* W11NbTa4 in P-4m2, tetragonal: r²SCAN+SOC density of states N(E) averaged over approximately E_F ± 0.4 eV 0.454 states/eV per atom
* Nb5Te4 in I4/m, tetragonal, Pb incorporated on the Nb sublattice (PbNb) (12-fold site), 1 in 15: r²SCAN density of states N(E) averaged over approximately E_F ± 0.4 eV 0.536 states/eV per atom